Computed values

Q: What does r2SCAN+rVV10 give for orthorhombic BiLa3Te2 [Immm, #71]?
A: The ρλ along the worst axis is 20.3 ×10⁻¹⁶ Ω m².